1. KHBr2 (space group I4/mcm), Se substituting for Br, 1 in 16: PET-OMat-S (machine-learned potential) substitution energy 1.94 eV
2. ordered In0.5Al0.5Bi (space group I-42d, no. 122), Zn_In, 1/8 substitution: r2SCAN meta-GGA substitution energy 0.52 eV
3. LaPPd (space group P63/mmc, no. 194), Pt_Pd, 1/8 substitution: MACE-MPA-0 (machine-learned potential) substitution energy -0.28 eV
4. La3Pd2Si2N3 (space group I4/mmm), Al substituting for Si, 1 in 10: HSE06 hybrid DFT substitution energy 0.16 eV
5. NbS (space group P3m1), Zr substituting for Nb, 1 in 18: GGA-PBEsol substitution energy -1.26 eV
6. MgSn5Te6 (space group C2/m, no. 12), Au_Sn (site 2 of 3), 1/15 substitution: PET-MAD-S 1.6 (machine-learned potential) substitution energy 0.89 eV
7. S6Se4Sn4Ta (space group P3m1, no. 156), Sb_Sn (site 2 of 4), 1/12 substitution: r2SCAN meta-GGA (remark: doubtful: it includes the strain energy of another functional's geometry) substitution energy 1.16 eV
8. ordered AgGaS1.5Te0.5 (space group C2, no. 5), Sn_Ga, 1/8 substitution: HSE06 hybrid DFT (remark: doubtful: it includes the strain energy of another functional's geometry) substitution energy 1.91 eV